Computed values

vdW-DF-cx run on monoclinic Al6Te7Se (No. 6), 1 GPa finished: calculated energy gap = 0.00 eV
DFT-r2SCAN run on rhombohedral V2Ta3Nb2C7 (No. 160), +2.4% [0001] uniaxial strain finished: calculated energy gap = 0.00 eV